Calculated properties

We ran DFT-HSE06 on the Ti(Zr)–Y(Zr) complex in monoclinic ZrO2 (charge 0, spin 1/2, about C1 symmetry, nucleus: Zr with 7 O at 2.01 to 2.35 Å, 2.19 Å from the atom with the most spin) (remark: a lower, rearranged state exists; the isotropic part is numerically unsure by about 3 MHz; the isotropic part lacks core polarization) and found that its zirconium-91 principal hyperfine coupling (smallest in magnitude) is 10.5 MHz, its zirconium-91 principal hyperfine coupling (intermediate in magnitude) is 12.6 MHz and its largest-magnitude principal value of the ⁹¹Zr hyperfine tensor is 12.8 MHz.